{"compound": "V2CSb", "space_group": "P63/mmc", "system": "+4.5% biaxial strain in the (0001) plane", "method": "PET-MAD-S 1.6 (machine-learned potential)", "strain energy [meV atom⁻¹]": 48.25, "mean in-plane stress σ_∥ (positive = tensile) [GPa]": 11.99}